r²SCAN gives one added water molecule (whole or as two hydroxyls) in amorphous In-Ga-Zn oxide (In:Ga:Zn = 1:2:1) (at a site beside a void where it rests at charge 0 as two hydroxyls, with O bonded to Ga at 1.83 Å, In at 2.09 Å, and O bonded to In at 2.13 Å, In at 2.28 Å, Fermi level at the conduction band minimum, against water vapour) (remark: a learned potential made the glass; not checked against measurements, and a related check on crystals missed; without dispersion; one site in one model) a formation energy (charge 0) of -1.39 eV. r2SCAN+rVV10 on rescaled r2SCAN geometries gives F bound to the Ta vacancy in trigonal Ta2N (space group No. 162) (F coordinated by 3 Ta and 3 N, vacancy formation energy included, F referenced to F2 gas and removed Ta to elemental Ta) (remark: not checked against measurements) a solution energy (without zero-point energy) of -0.43 eV and a solution energy (with zero-point energy from r2SCAN) of -0.39 eV. rev-vdW-DF2 predicts that gaseous Al2(C8H15N2)2(Et)4 (C8H15N2 has SMILES CCC(C)N=C1CCC[N-]1) (from the crystal with space group P21/c, 2 formula units per primitive cell) has a dipole moment of 0.91 D, a mean Al-N bond length of 1.946 Å and a mean Al-C bond length of 2.000 Å. RPBE ΔSCF on r2SCAN+rVV10 geometries predicts that a surface Mo atom (bonded to 10 Mo, and to C of the adsorbate; level with the adsorbate-free surface's top heavy atom) beside intact adsorbed 1,2,4-triazole on adsorbate-free Mo (110) facet (θ = 0.89 nm⁻²) (remark: its lab check passed, but had no case like this) has a core-level Mo 3d5/2 binding energy (from the Fermi level, calibrated to one measured line) of 227.68 eV and a core-level Mo 3d5/2 binding-energy shift (relative to the substrate's own line) of -0.21 eV. r²SCAN predicts that a Si dangling bond (backed by two Si and one Ge, a centre of the Pb family) near the interface of SiO2 on pseudomorphic Si0.5Ge0.5(001) with the in-plane lattice constant of Si (0.9 Å into the Si0.5Ge0.5 from interface 1, total charge 0, reaction: Si• + H2 → Si-H + H) (remark: one path at one site in one model; the released atom ends up bonded, not free; the same calculation in HSE06 missed its lab check) has an energy of the transition state relative to the neutral dangling bond alone and H2 in the gas of 1.21 eV and a reaction energy from separated reactants to separated products of 1.25 eV. r²SCAN gives a B atom occupying an O lattice site in cubic Dy2O3 a unpaired electrons (charge +5) of 0.0, a unpaired electrons (charge +4) of 1, a unpaired electrons (charge +3) of 0.0, a unpaired electrons (charge +2) of 1, a unpaired electrons (charge 0) of 1 and a unpaired electrons (charge -1) of 0.0. PBE0-D3(BJ)//ωB97X-D3(BJ) predicts that the electron-induced loss of a singly charged fluorine cation from gas-phase SiF3I leaving neutral SiF2I and 2 free electrons (remark: not checked against measurements) has a thermochemical threshold energy at 0 K of 23.89 eV. scalar-relativistic r2SCAN predicts that a single gas-phase pair of neutral Sc and W atoms (Φ = V/VC, with VC the bare-nucleus Coulomb repulsion, lowest electronic state found) (remark: not checked against measurements) has a screening function (0.7 Å apart) of 0.0198, a screening function (0.8 Å apart) of 0.0132 and a screening function (0.9 Å apart) of 0.00881.